DFT results

Q: What does Boltzmann equation in r2SCAN give for GeSiO$_{4}$ in Cmmm (temperature: 300, grain: 20)?
A: The orientation-averaged phonon thermal conductivity at 300 K from r²SCAN Boltzmann transport calculations is 53.98 W/m-K, the worst-direction phonon thermal conductivity k$_{ph}$ at 300 K (Boltzmann transport, r2SCAN) is 42.76 W/m-K, the highest-to-lowest directional ratio of lattice thermal conductivity κ$_{l}$ at 300 K obtained by solving the BTE with r2SCAN force constants is 1.64, the mean fractional phonon linewidth at T = 300 K from r²SCAN Boltzmann transport calculations is 0.70 %, the wave-like tunneling fraction of the lattice thermal conductivity at 300 K from the Boltzmann transport equation with r2SCAN is 1.00 % and the average lattice thermal conductivity at 300 K for a grain size of 20 nm (r2SCAN) is 15.1 W/m-K.

Task: estimate the Boltzmann equation in r2SCAN result for SnHgRa$_{2}$ in Fm$\bar{3}$m (temperature: 300).
Answer: orientation-averaged phonon thermal conductivity at 300 K from r²SCAN Boltzmann transport calculations 0.43 W/m-K, worst-direction phonon thermal conductivity k$_{ph}$ at 300 K (Boltzmann transport, r2SCAN) 0.43 W/m-K, highest-to-lowest directional ratio of lattice thermal conductivity κ$_{l}$ at 300 K obtained by solving the BTE with r2SCAN force constants 1.00, mean fractional phonon linewidth at T = 300 K from r²SCAN Boltzmann transport calculations 5.98 % and wave-like tunneling fraction of the lattice thermal conductivity at 300 K from the Boltzmann transport equation with r2SCAN 12.82 %

Task: estimate the Boltzmann equation in r2SCAN+rVV10 result for ZnBe2Se3 in R3m (temperature: 300, grain: 20).
Answer: orientation-averaged phonon thermal conductivity at 300 K from r²SCAN Boltzmann transport calculations 24.47 W/m-K, worst-direction phonon thermal conductivity k$_{ph}$ at 300 K (Boltzmann transport, r2SCAN) 17.21 W/m-K, highest-to-lowest directional ratio of lattice thermal conductivity κ$_{l}$ at 300 K obtained by solving the BTE with r2SCAN force constants 1.63, mean fractional phonon linewidth at T = 300 K from r²SCAN Boltzmann transport calculations 0.58 %, wave-like tunneling fraction of the lattice thermal conductivity at 300 K from the Boltzmann transport equation with r2SCAN 0.20 % and orientationally averaged lattice contribution to the thermal conductivity for a crystallite size of 20 nm at 300 K (vdW-corrected r2SCAN) 5.3 W/m-K

Q: What does Boltzmann equation in r2SCAN give for HfBa$_{6}$O$_{8}$ in Fm$\bar{3}$m (temperature: 300)?
A: The orientation-averaged phonon thermal conductivity at 300 K from r²SCAN Boltzmann transport calculations is 1.84 W/m-K, the worst-direction phonon thermal conductivity k$_{ph}$ at 300 K (Boltzmann transport, r2SCAN) is 1.84 W/m-K, the highest-to-lowest directional ratio of lattice thermal conductivity κ$_{l}$ at 300 K obtained by solving the BTE with r2SCAN force constants is 1.00, the mode-averaged phonon linewidth normalized by frequency at 300 K with the r2SCAN meta-GGA is 5.6 % and the relative coherence contribution to the lattice thermal conductivity at 300 K (r2SCAN) is 21 %.

Task: estimate the Boltzmann equation in r2SCAN result for IrOs$_{3}$HoP$_{12}$ in R$\bar{3}$ (temperature: 300) (remark: without scattering by electrons).
Answer: orientation-averaged phonon thermal conductivity at 300 K from r²SCAN Boltzmann transport calculations 3.98 W/m-K, worst-direction phonon thermal conductivity k$_{ph}$ at 300 K (Boltzmann transport, r2SCAN) 3.96 W/m-K and highest-to-lowest directional ratio of lattice thermal conductivity κ$_{l}$ at 300 K obtained by solving the BTE with r2SCAN force constants 1.01

Task: estimate the Boltzmann equation in r2SCAN result for AlF$_{3}$ in Im$\bar{3}$ (temperature: 300, grain: 1).
Answer: orientation-averaged phonon thermal conductivity at 300 K from r²SCAN Boltzmann transport calculations 15.13 W/m-K, worst-direction phonon thermal conductivity k$_{ph}$ at 300 K (Boltzmann transport, r2SCAN) 15.13 W/m-K, highest-to-lowest directional ratio of lattice thermal conductivity κ$_{l}$ at 300 K obtained by solving the BTE with r2SCAN force constants 1.00, mean fractional phonon linewidth at T = 300 K from r²SCAN Boltzmann transport calculations 1.24 %, wave-like tunneling fraction of the lattice thermal conductivity at 300 K from the Boltzmann transport equation with r2SCAN 7.51 % and average lattice thermal conductivity at 300 K for a grain size of 1 nm (BTE, r2SCAN) 2.81 W/m-K
When AlF3 (phase not stated) is measured, the thermal conductivity is 0.31 W/(m K) (cross-plane, 0.194-0.544 um film on sapphire).

Task: estimate the Boltzmann equation in r2SCAN+rVV10 result for InCsSb$_{4}$ in Pnma (temperature: 300).
Answer: orientation-averaged phonon thermal conductivity at 300 K from r²SCAN Boltzmann transport calculations 1.39 W/m-K, worst-direction phonon thermal conductivity k$_{ph}$ at 300 K (Boltzmann transport, r2SCAN) 0.59 W/m-K, highest-to-lowest directional ratio of lattice thermal conductivity κ$_{l}$ at 300 K obtained by solving the BTE with r2SCAN force constants 4.82, mean fractional phonon linewidth at T = 300 K from r²SCAN Boltzmann transport calculations 1.10 % and wave-like tunneling fraction of the lattice thermal conductivity at 300 K from the Boltzmann transport equation with r2SCAN 6.00 %

Task: estimate the Boltzmann equation in r2SCAN result for MgS in P4$_{2}$/mnm (temperature: 300).
Answer: orientation-averaged phonon thermal conductivity at 300 K from r²SCAN Boltzmann transport calculations 20.83 W/m-K, κ$_{lat}$ along the lowest-conductivity axis (T = 300 K, r²SCAN) 18.3 W/m-K, highest-to-lowest directional ratio of lattice thermal conductivity κ$_{l}$ at 300 K obtained by solving the BTE with r2SCAN force constants 1.42, mean fractional phonon linewidth at T = 300 K from r²SCAN Boltzmann transport calculations 0.90 % and wave-like tunneling fraction of the lattice thermal conductivity at 300 K from the Boltzmann transport equation with r2SCAN 0.77 %